Within LAK on r²SCAN geometries, an H atom (of a hydroxyl; nearest O at 0.969 and 2.47 Å; its O has Zn at 2.08 Å (which has 4 O), In at 2.22 Å (6 O), Zn at 2.26 Å (5 O)) at interstitial H (charge -1; as a hydroxyl; nearest metals Zn at 2.4 Å, Zn at 2.5 Å, In at 2.6 Å, Zn at 3.0 Å and Ga at 3.4 Å) in amorphous InGaZnO4 (remark: such values missed their lab check, which had only other elements; a learned potential made the glass; metals trap two of the electrons, and in HSE06 such forms are almost never as stable as charge +1) is found to have a ²H quadrupolar coupling constant (C_Q) of 0.296 MHz and an electric field gradient asymmetry parameter of 0.04.